Calculated properties

aqueous conversion of [Sn(C5H7O2)(OH)(H2O)] (seesaw, singlet, ligand bound by 2 carbonyl O) to [Sn(C5H7O2)(OH)] (trigonal pyramidal, singlet, ligand bound by 2 carbonyl O), balanced by liquid water; ligand, in any protonation state: acetylacetonate by ωB97M-V/SMD//B3LYP-D4 with 12 explicit outer waters and a learned potential's vibrations (remark: not checked against measurements; unsure by about 10 kJ/mol) → standard ΔG at 25 °C 12.0 kJ mol⁻¹